Computed values

| formula | case | method | net spin on all the B atoms [electrons] | net spin on all the C atoms [electrons] | net spin on all the Mg atoms [electrons] | net spin on all the Si atoms [electrons] |
|---|---|---|---|---|---|---|
| 4H-silicon carbide | B$_\text{Si}$–Mg$_\text{Si}$ complex, 4H, q = -2, S = 1/2, Si(k)–Si(k) sites, approx. C1 symmetry | DD-PBE0 on HSE06 geometries | 0.00 | 0.89 | 0.06 | 0.05 |